Simulation summary

h-Al2Ti(010), d_slab = 6.1 Å
functional: GGA-PBEsol
E_vac − EF: 4.31 eV

CoGeNiSi (P2_1/m)
functional: r²SCAN
electronic density of states near the Fermi level (within about 0.2 eV): 0.351 states/eV per atom